Calculations on Ca on Hf's site next to S on O's site in monoclinic HfO2 (P21/c) (charge -1, spin 1/2, on the O site with 3 Hf at a mean 2.08 Å, about C1 symmetry, nucleus: Ca with 6 O at 2.19 to 2.40 Å and 1 S at 2.90 Å, part of the defect, 2.9 Å from the atom with the most spin) with HSE06 (remark: this charge is never the stable one; the isotropic part lacks core polarization) yield a ⁴³Ca principal hyperfine constant A$_1$ (smallest in magnitude) of -1.22 MHz, a principal ⁴³Ca hyperfine coupling of middle magnitude of -1.25 MHz and a largest principal ⁴³Ca hyperfine interaction constant by absolute value of -4.07 MHz.